Calculated properties

Compound & Theory & Remark & Result \\
\hline
amorphous Zr63Ta27Hf10 oxide & r2SCAN with HSE06's shift & a learned potential made the glass & theoretical optical band gap E$_g$ from the Tauc plot 4.81 eV; index of refraction (n) for 633 nm light 2.186 \\
Si$_{0.54}$Al$_{0.26}$Y$_{0.14}$B$_{0.06}$O$_{0.79}$N$_{0.65}$ glass & r2SCAN with HSE06's shift & a learned potential made the glass & theoretical optical band gap E$_g$ from the Tauc plot 4.85 eV; index of refraction (n) for 633 nm light 1.850 \\
TiO$_2$–Ta$_2$O$_5$–PbO glass (77.9 mol% TiO$_2$, 16.3 mol% Ta$_2$O$_5$, 5.8 mol% PbO) & r2SCAN with HSE06's shift & a learned potential made the glass & theoretical optical band gap E$_g$ from the Tauc plot 4.08 eV; index of refraction (n) for 633 nm light 2.315 \\
amorphous Ta41Hf27Zr24Ge8 oxide & r2SCAN with HSE06's shift & a learned potential made the glass & theoretical optical band gap E$_g$ from the Tauc plot 4.89 eV; index of refraction (n) for 633 nm light 2.077 \\
SnO$_2$–In$_2$O$_3$–SiO$_2$–Ga$_2$O$_3$ glass (63.8 mol% SnO$_2$, 19 mol% In$_2$O$_3$, 13.5 mol% SiO$_2$, 3.7 mol% Ga$_2$O$_3$) & r2SCAN with HSE06's shift & a learned potential made the glass & theoretical optical band gap E$_g$ from the Tauc plot 2.55 eV; index of refraction (n) for 633 nm light 2.001 \\
ZrO$_2$–La$_2$O$_3$–Ta$_2$O$_5$–Y$_2$O$_3$ glass (76.5 mol% ZrO$_2$, 12.3 mol% La$_2$O$_3$, 5.6 mol% Ta$_2$O$_5$, 5.6 mol% Y$_2$O$_3$) & r2SCAN with HSE06's shift & a learned potential made the glass & theoretical optical band gap E$_g$ from the Tauc plot 5.14 eV; index of refraction (n) for 633 nm light 2.123 \\
SiO$_2$–Al$_2$O$_3$–GeO$_2$ glass (58.8 mol% SiO$_2$, 17.6 mol% Al$_2$O$_3$, 23.5 mol% GeO$_2$) & r2SCAN with HSE06's shift & a learned potential made the glass & theoretical optical band gap E$_g$ from the Tauc plot 5.67 eV; index of refraction (n) for 633 nm light 1.543 \\
Te$_{41}$Sb$_{34}$Ge$_{25}$ glass & r2SCAN with HSE06's shift & a learned potential made the glass; this method failed a lab check: Tauc gap, between like materials & theoretical optical band gap E$_g$ from the Tauc plot 0.339 eV \\
Si$_{0.83}$Al$_{0.17}$O$_{0.57}$N$_{0.9}$ glass & r2SCAN with HSE06's shift & a learned potential made the glass & theoretical optical band gap E$_g$ from the Tauc plot 5.00 eV; index of refraction (n) for 633 nm light 1.842 \\
Te$_{47}$Sb$_{30}$Se$_{23}$ glass & r2SCAN with HSE06's shift & a learned potential made the glass; this method failed a lab check: Tauc gap, between like materials & theoretical optical band gap E$_g$ from the Tauc plot 0.711 eV \\
Se$_{44}$Ge$_{25}$Sb$_{17}$As$_{14}$ glass & r2SCAN with HSE06's shift & a learned potential made the glass; this method failed a lab check: Tauc gap, between like materials & theoretical optical band gap E$_g$ from the Tauc plot 0.810 eV \\
Hf$_{0.53}$Mg$_{0.47}$O$_{1.21}$N$_{0.21}$ glass & r2SCAN with HSE06's shift & a learned potential made the glass & theoretical optical band gap E$_g$ from the Tauc plot 4.35 eV; index of refraction (n) for 633 nm light 2.019 \\